First-principles data

Q: What does SevenNet-0+D3(BJ) (machine-learned potential) give for BaSrHfTiO6 [Pmmm]?
A: The Voigt–Reuss–Hill shear modulus is 98.59 GPa, the E_VRH is 248.1 GPa, the highest phonon frequency at q = 0 for the cell used in the calculation is 778.6 cm⁻¹, the polycrystalline Poisson's ratio ν (Hill average) is 0.258, the polycrystalline longitudinal elastic wave velocity vl is 6.668 km s⁻¹ and the shear sound speed (polycrystalline) is 3.808 km s⁻¹.

Task: estimate the MACE-MPA-0 (machine-learned potential) result for GaScAl2O6 [R3].
Answer: Voigt–Reuss–Hill shear modulus 98.01 GPa, E_VRH 252.4 GPa, C11 367.1 GPa, C12 158.6 GPa, C13 110.2 GPa and C33 306.2 GPa